Calculated properties

Interstitial Ar in cristobalite-like GeSe2 (I-42d) was studied in HSE06 (remark: this charge state isn't settled), where its distance from the Ar atom to its nearest neighbour, Se (charge +2) equals 2.77 Å, its distance from the Ar atom to its nearest neighbour, Se (charge 0) equals 2.97 Å and its distance from the Ar atom to its nearest neighbour, Se (charge -2) equals 3.03 Å.